DFT results

crystal; symmetry; method; result
YClI2; C2/m; rVV10; electron effective mass m* 1.19 m₀
CsK2As; Fm-3m; PBEsol+D3; cell volume per atom 33.7 A^3/atom